Computed values

Crystal & Symmetry & System & Theory & Total magnetic moment per atom [μ_B/atom] \\
\hline
TiIn3O6 & R3 & - & HSE03 & 0.05 \\
CoGeO3 & C2/c & spins ferromagnetic & LDA & 0.60 \\